First-principles data

Task: estimate the PBEsol result for a 6-atom Ir cluster on α-cristobalite SiO2(101) with 4.9 NH2 per nm² (unreacted with the surface) (remark: the same calculation in r2SCAN+rVV10 missed its lab check; may include a change of the surface itself; the program warned about an electronic state; the surface is metastable, as it has a lower form).
Answer: energy of the heaped or upright form less the flat-lying form -1.48 eV

Task: estimate the r2SCAN+rVV10 result for In_3 adsorbed on O-for-N substituted TiN(111) (the next N layer fully replaced by O) (unreacted adsorbed state) (remark: this method missed its lab check; an idealized termination).
Answer: energy of the heaped or upright form less the flat-lying form 1.22 eV